According to PBEsol on r2SCAN+rVV10 geometries, a freestanding (111)-oriented Hf0.5Zr0.5O2 thin film 5 cation layers thick, cut from the ferroelectric orthorhombic Pca2_1 phase (polar axis: c, cation order: alternating Hf/Zr planes, cell: 1×2 (91 Å²), adsorbates per cell: 1 OH⁻ (positive face) and 1 H⁺ (negative face)) (remark: not checked against measurements; includes the effect of the field from its faces' net charge) has a surface excess energy per unit area relative to the parent crystal and gaseous H2O at 0 K, averaged over both sides of 1.130 J m-2, an E_rel w.r.t. monoclinic P21/c bulk and H2O(g) at 0 K of 375.4 meV per cation and a ΔE per surface charge pair added by H2O uptake, vs. the bare slab (negative if favorable) of -2.493 eV.
According to one-shot HSE06 on r2SCAN+rVV10 orbitals and geometries, a freestanding (101)-oriented ZrO2 thin film 8 cation layers thick, cut from the ferroelectric orthorhombic Pca2_1 phase (polarization axis c, +3% applied biaxial strain, adsorbate-free) (remark: not checked against measurements; includes the effect of the field from its faces' net charge; it may have no barrier to the lower form; only metastable) has a (E_slab − N·E_bulk)/(2A), with E_bulk at the same strain as the slab of 1.507 J m-2 and an E_rel (ref. bulk m-phase, P21/c, at zero strain) of 589.0 meV per cation.